DFT results

## AuAg2InSn4 [P-3m1]
hybrid DFT (HSE06) results
calculated energy band gap: 0.00 eV